{"formula": "Pb2ZrTiO6", "sg": "R3m", "case": "interstitial Fe", "xc": "DFT (r2SCAN)", "remark": "a lower state may be missing", "m_loc(Fe), q = +3, PAW-sphere projection [μ_B]": 2.66, "m_loc(Fe), q = 0, PAW-sphere projection [μ_B]": 2.54}